DFT results

According to PBE, TaNb2N3 (Cm) (remark: doubtful) has a density of states within about 0.2 eV of the Fermi energy of 0.080 states/eV per atom.

At the PBE level, rhombohedral TiNbCSi (R3m) (at 2.5 GPa) shows a density of states within about 0.2 eV of the Fermi energy of 0.606 states/eV per atom and a mean Fermi velocity ⟨vF⟩ of 4.112 10⁵ m/s.

At the r²SCAN level, Pb2SiC (Cm) shows a density of states within about 0.2 eV of the Fermi energy of 0.359 states/eV per atom.

According to r²SCAN, MoSiC2 (P3m1) (+1.5% biaxial strain in the (0001) plane, other dimensions held) has a density of states within about 0.2 eV of the Fermi energy of 0.439 states/eV per atom, a strain energy per atom of 7.840 meV atom⁻¹ and an average in-plane stress (tensile positive) of 7.132 GPa.

According to PBE, rhombohedral Ru5GeSi4 (R-3m) has a density of states within about 0.2 eV of the Fermi energy of 0.148 states/eV per atom.

At the PBE level, trigonal Nb3Co2NiSi3 (P3m1) shows a density of states within about 0.2 eV of the Fermi energy of 0.526 states/eV per atom.

According to PBE, Zn6SnPbO2 (Fm-3m) has a density of states within about 0.2 eV of the Fermi energy of 0.351 states/eV per atom.

According to LDA, orthorhombic Hf3Zr4Sn (Pmm2) has a density of states within about 0.2 eV of the Fermi energy of 0.991 states/eV per atom.

At the PBEsol level, orthorhombic AuPb2Sn2 (Ccc2) shows a density of states within about 0.2 eV of the Fermi energy of 0.494 states/eV per atom.

At the PBE level, orthorhombic CoNi2Si6 (Immm) (-1% biaxial strain in the (001) plane) shows a density of states within about 0.2 eV of the Fermi energy of 0.142 states/eV per atom.

At the TPSS level, Nb2W2Mo (Cm) (+3% biaxial strain in the (001) plane) shows a density of states within about 0.2 eV of the Fermi energy of 0.546 states/eV per atom.

According to PBE, tetragonal W7Nb (P-4m2) (+1.6% uniaxial strain along [100]) (remark: doubtful) has a density of states within about 0.2 eV of the Fermi energy of 0.451 states/eV per atom.

According to rev-vdW-DF2, trigonal WNbSe3Te (P3m1) (+3% biaxial strain in the (0001) plane, other dimensions held) has a density of states within about 0.2 eV of the Fermi energy of 0.529 states/eV per atom and an average in-plane stress (tensile positive) of 5.060 GPa.

According to r²SCAN, Zr5Nb3 (Pm) (on the lattice of Ti5Nb3) has a density of states within about 0.2 eV of the Fermi energy of 0.958 states/eV per atom.

At the LAK level, SnCuPF (P4/mmm) (+4.5% shear strain between [001] and [100]) shows a density of states within about 0.2 eV of the Fermi energy of 0.130 states/eV per atom.

At the LDA level, hexagonal MoNbTe4 (P-6m2) shows a density of states within about 0.2 eV of the Fermi energy of 0.556 states/eV per atom.

At the revPBE level, an isolated sheet of Hf3TaS3Se5 (+2% biaxial strain in its plane) shows a density of states within about 0.2 eV of the Fermi energy of 0.308 states/eV per atom.

According to SCAN, tetragonal Li2InSb (P4/mmm) (+2.4% biaxial strain in the (001) plane) has a density of states within about 0.2 eV of the Fermi energy of 0.284 states/eV per atom.

At the r²SCAN level, rhombohedral AgCuNiSn (R3m) (at 20 GPa) shows a density of states within about 0.2 eV of the Fermi energy of 0.352 states/eV per atom.

At the PBEsol level, a sheet of ReSeTe shows a density of states within about 0.2 eV of the Fermi energy of 0.863 states/eV per atom.

According to rSCAN, cubic Sr3SnO (Pm-3m) (on the lattice of Ca3SnO) has a density of states within about 0.2 eV of the Fermi energy of 0.028 states/eV per atom.

At the PBE level, BaHfAl4 (F-43m) (+2% biaxial strain in the (111) plane, other dimensions held) shows a density of states within about 0.2 eV of the Fermi energy of 0.739 states/eV per atom and an average in-plane stress (tensile positive) of 2.748 GPa.

At the RPBE level, cubic Sr2TiBiO6 (Fm-3m) shows a density of states within about 0.2 eV of the Fermi energy of 0.198 states/eV per atom.

According to PBE, fluorite-type PtSn2 (Fm-3m) has a density of states within about 0.2 eV of the Fermi energy of 0.364 states/eV per atom, a mean Fermi velocity ⟨vF⟩ of 8.853 10⁵ m/s, a modulus of rigidity (Hill average) of 24.04 GPa, an aggregate Young's modulus Y (VRH) of 66.32 GPa, a second-order elastic constant C11 of 131.4 GPa and a second-order elastic constant C12 of 71.62 GPa.

According to PBEsol, an isolated sheet of cupric sulfide (on the lattice of FeS) has a density of states within about 0.2 eV of the Fermi energy of 0.921 states/eV per atom.

According to r²SCAN, hexagonal nickel monosilicide (P6_3/mmc) (started as NiAs type) has a density of states within about 0.2 eV of the Fermi energy of 0.395 states/eV per atom.

At the rSCAN level, rock salt aluminium arsenide (Fm-3m) shows a density of states within about 0.2 eV of the Fermi energy of 0.351 states/eV per atom and a mean Fermi velocity ⟨vF⟩ of 7.464 10⁵ m/s.

According to RPBE, hexagonal Zr3O (P6_322) has a density of states within about 0.2 eV of the Fermi energy of 0.707 states/eV per atom.

According to LDA, hexagonal CdSiSe2 (P-6m2) (remark: doubtful) has a density of states within about 0.2 eV of the Fermi energy of 0.075 states/eV per atom.

According to LDA (VWN), orthorhombic NbVN2 (Pmm2) has a density of states within about 0.2 eV of the Fermi energy of 0.143 states/eV per atom.

According to LDA, AlB2-type scandium diboride has a density of states within about 0.2 eV of the Fermi energy of 0.310 states/eV per atom and a mean Fermi velocity ⟨vF⟩ of 5.975 10⁵ m/s.

According to r²SCAN, tetragonal calcium digermanide (I4/mmm) has a density of states within about 0.2 eV of the Fermi energy of 0.337 states/eV per atom and a mean Fermi velocity ⟨vF⟩ of 10.43 10⁵ m/s.